According to r2SCAN+U+rVV10, the (120) surface of Na2Li3Fe5O10 in Pna21, no. 33 (remark: may be polar) has a surface energy per unit area of 1.4 J m-2.
At the r2SCAN+rVV10 level, the (110) surface of In5Bi3O in I4/mcm shows an E_vac − EF of 4.0 eV.